DFT results

With r2SCAN+rVV10, we obtain for TiWO4 (P21/c) a signed spin polarisation of the current (majority +, minority −) of 0.00 %, an rms group velocity of electrons at the Fermi energy of 2.07 10⁵ m/s, a smallest unscreened plasma frequency for any polarisation direction of 0.90 eV, a ρλ product of 57.3 10⁻¹⁶ Ω m², a best-axis resistivity scaling figure of merit ρ0 × λ of 45.2 10⁻¹⁶ Ω m² and a ρλ along the worst axis of 117.8 10⁻¹⁶ Ω m².
Calculations on ZnAl2O4 spinel (Fd-3m) with DFT (r2SCAN) yield a mean refractive index change per unit pressure of -1.26 10⁻³ per GPa, a highest photoelastic stress coefficient of 2.76 per TPa, a maximum acousto-optic figure of merit M2 for longitudinal waves of 0.46 10⁻¹⁵ s³/kg and a largest Brillouin scattering figure of merit n⁷p²/ρv of 3.8 10⁻⁹ m² s/kg.